Computed values

formula; space group; case; method; remark; result
a 2-atom Re cluster on monolayer WSe2; -; unreacted with the surface; GGA-PBEsol; "the same calculation in r2SCAN+rVV10 missed its lab check; rests on an intact structure that is metastable against reacting with the surface"; energy of the heaped or upright form less the flat-lying form -0.65 eV
low-density a-InGaZnO4 model with ρ = 5.53 g·cm⁻³; -; "H atom (of a hydroxyl; nearest O at 0.981 and 1.74 Å; its O has Zn at 1.97 Å (which has 4 O), In at 2.19 Å (5 O), In at 2.43 Å (4 O)) at interstitial H (charge -1; as a hydroxyl; nearest metals Zn at 2.4 Å, In at 2.5 Å, In at 2.5 Å, In at 2.6 Å and Ga at 2.9 Å)"; r²SCAN; "such values missed their lab check, which had only other elements; a learned potential made the glass; it may ionize in a larger cell; metals trap two of the electrons, and in HSE06 such forms are almost never as stable as charge +1"; "electric quadrupole coupling constant C_Q of the ²H nucleus 0.241 MHz; electric-field-gradient (EFG) asymmetry η 0.09"
cubic yttrium oxide; Ia-3, cubic; H interstitial, charge 0, spin 1/2, about C3 symmetry, nucleus: O with 4 Y at 2.26 to 2.32 Å and 1 H at 2.51 Å, 2.51 Å from the atom with the most spin, mean of 3 alike; PBEsol on HSE06 geometries; this charge is never the stable one; "¹⁷O isotropic hyperfine coupling constant -9.97 MHz; electron–nuclear dipolar coupling constant T for ¹⁷O (A∥ = A_iso + 2T) -9.06 MHz; electric quadrupole interaction constant eQV_zz/h of O-17 -1.03 MHz; net unpaired spin inside the atomic Voronoi polyhedron 0.057 electrons"
a free-standing (111) film of 5 cation layers cut from polar orthorhombic (Pca21) Hf0.5Zr0.5O2; -; polar axis c, Hf and Zr in alternate planes, with 4 HF taken up on each face per 45 Å² cell; r²SCAN+rVV10; not checked against measurements; "average bond length in cation layer 1 from the positive polar surface 2.115 angstrom; average bond length in cation layer 2 from the positive polar surface 2.134 angstrom; average bond length in cation layer 3 from the positive polar surface 2.132 angstrom; average bond length in cation layer 4 from the positive polar surface 2.131 angstrom; average bond length in cation layer 5 from the positive polar surface 2.111 angstrom"
a free-standing (110) film of 7 cation layers cut from cubic (Fm-3m) ZrO2; -; bare, held to its symmetry; r²SCAN+rVV10; "the same calculation in HSE06 missed its lab check; keeps its phase only while its symmetry is held; the k-mesh can miss a band edge"; E_vac − E_VBM(bulk) averaged over both surfaces 5.61 eV
amorphous HfO2 with 6.7 OH per nm²; -; "reaction C5H13O2Si* + H* → C3H8 + C2H6O2Si* at a full inhibitor layer of trimethoxy(propyl)silane (bound by Si(nPr)(OMe)3 + H* → SiC5H13O2* + CH4O; 2.5 per nm²), 1.19 nm² cell"; r²SCAN+rVV10; "this method missed its lab check on layers' densities and losses; one patch of a glass that a learned potential made"; "reaction barrier 2.25 eV; reaction energy with products adsorbed -0.13 eV; ΔE_rxn (separated products) 0.25 eV; E_des of the gaseous product 0.38 eV"
gas-phase dissociative ionization e⁻ + MoCpCl → MoCp⁺ + Cl + 2 e⁻; -; -; r²SCAN-D4//ωB97X-D3(BJ); not checked against measurements; thermodynamic threshold (T = 0 K) 11.20 eV
4H-silicon carbide; -; Mo-for-Si substitution, on the quasi-cubic site of Si, net spin 2 μB at charge 0 and 3 μB at charge -1; r²SCAN; "the spin is unsure; one charge would lose its carrier to a band; such energies were too low in their lab check"; "vertical electron photoionization energy of the defect in charge state -1 0.17 eV; vertical optical emission energy, defect to valence band, charge -1 before capture 2.44 eV"
Si(110) slab with H atoms on the remaining surface sites; -; "band of the Si-Si stretch of SiH3 bonded to Si (mixed with the Ge-Si stretch of SiH2 bonded to Ge and Si; one mode per cell) at the reacting site after the step Si2H6(g) → Si2H5* + H* (at two bonded surface atoms (bare Ge and bare Ge)), 1.3 nm² cell"; r²SCAN+rVV10; the product may have lower forms; "mean length of the bonds involved in the stretch 2.339 angstrom; Cartesian interatomic force constant along the bond 9.5 eV/Å²; contribution of the assigned motion to the band 65 %"
gas-phase oxidative addition Rh(C2H4)2(acac) + NH3 → RhH(C2H4)2(acac)(NH2); -; acac: acetylacetonate; ωB97M-V//ωB97X-D3(BJ); -; "κ_Eckart (highest TS, 100 °C) 2.6; κ_Eckart (highest TS, 200 °C) 1.8; κ_Eckart (highest TS, 300 °C) 1.5; κ_Eckart (highest TS, 400 °C) 1.3"
a-SiOC (9 at.% C, H-free, Si42C10O64 supercell); -; reaction Si-C + H2O → Si-OH + H-C of one molecule with one Si-C bond, at one 1.98 Å bond picked for a low product, with the attacked Si bonded to 3 O and 1 C, and the leaving C to 4 Si at angles of 108°, 108° and 120° to the bond; PBE0-D3(BJ) on r²SCAN+rVV10 geometries; "barely checked against measurements; the glass is a bond-switching model; other bonds change too; probably about 0.2 eV too low, to judge by coupled cluster on molecules; the highest of 3 saddles; includes the molecule's move from another atom, where it may react more easily; a higher saddle may lie on the way"; E_TS − E(lowest state of the molecule beside the bond) 1.25 eV
parallel bilayer of WS2 on MoS2 sliding from AbA BcB to AbA CaC stacking; -; sites lettered from the bottom, anions in capitals, strained to a common lattice; LDA; "not checked against measurements; the LDA lacks long-range dispersion"; AbA CaC interlayer binding energy 12.56 meV/Å²
gas-phase reaction AsI3 → AsI2 + I; -; -; r²SCAN-D4//PBE0-D3(BJ); -; bond dissociation energy at 298 K (as an enthalpy) 177.6 kJ mol⁻¹
gas-phase reaction Nb(OiPr)5 + NH3 → Nb(NH2)(OiPr)4 + iPrOH; -; -; transition-state theory on r²SCAN-D4//PBE0-D3(BJ); "not checked against measurements; the saddle lies below the separated products; the barrier from the reactants' complex may be much higher"; "log10 of the effective first-order rate constant in s⁻¹ for 100 Pa of coreactant at 200 °C -0.3; log10 of the effective first-order rate constant in s⁻¹ for 100 Pa of coreactant at 300 °C 0.0; log10 of the effective first-order rate constant in s⁻¹ for 100 Pa of coreactant at 400 °C 0.2"
alpha-quartz silica; P3221, trigonal; C-for-Si substitution paired with an As-for-Si substitution, charge 0, spin 1/2, about C1 symmetry, nucleus: O with 1 C at 1.38 Å and 1 As at 1.90 Å, 1.9 Å from the atom with the most spin; r²SCAN on HSE06 geometries; this charge is never the stable one; "electric quadrupole interaction constant eQV_zz/h of O-17 -9.31 MHz; net unpaired spin inside the atomic Voronoi polyhedron 0.266 electrons"
polar orthorhombic Hf0.5Zr0.5O2 (space group 29) with cation-site Al at 6.25% and compensating O vacancies on 1.56% of the O sublattice; -; (111) film at +1% biaxial strain, one quasi-random Hf15Zr15Al2O63 cell, uniform polarization reversal with oxygen crossing the cation planes, through Pbcm; r²SCAN+rVV10; -; "mean displacement of the anion sublattice relative to the cation sublattice 0.784 angstrom; Z* of an anion averaged over its travel -2.02 e"